Calculated properties

1. WMo4 (No. 87), (100) biaxial strain, ε = +1%: LDA theoretical energy band gap 0.00 eV